Computed values

CsBe2ScAl6V2O18 (space group R-3m); r2SCAN meta-GGA; V/N: 12 Å3/atom
TiSi17N24 (space group Pm); r2SCAN meta-GGA; V/N: 11 Å3/atom
HfTaNbC3 (space group C2/m); r2SCAN meta-GGA; V/N: 12 Å3/atom
Ag3TaF8 (space group I422); r2SCAN meta-GGA; V/N: 14 Å3/atom
Ba8Cd8O15(O2) (space group P1), non-spin-polarized; r2SCAN meta-GGA; V/N: 17 Å3/atom
EuPd3O4 (space group Pm-3n); r2SCAN meta-GGA; V/N: 12 Å3/atom
Cu2GeI4 (space group P-3m1); r2SCAN meta-GGA; V/N: 32 Å3/atom
RbGaH3 (space group P-1); r2SCAN meta-GGA; V/N: 18 Å3/atom
ZnAl2SnP4 (space group I-4); SCAN; V/N: 21 Å3/atom
Ca6IrGa2 (space group P-62m); r2SCAN meta-GGA; V/N: 28 Å3/atom
Ca8Ni15SiO24(O2)8 (space group Pm); r²SCAN+U; V/N: 13 Å3/atom
Sr4O3(O2) (space group P4/mmm); r2SCAN meta-GGA; V/N: 16 Å3/atom
CoPt2 (space group I4_1/amd); r2SCAN meta-GGA; V/N: 14 Å3/atom
InWO4 (space group Cmmm); r²SCAN+U; V/N: 12 Å3/atom
SmMoN3 (space group R3c); HSE06 hybrid DFT; V/N: 12 Å3/atom
HfVP (space group Pnma); r2SCAN meta-GGA; V/N: 15 Å3/atom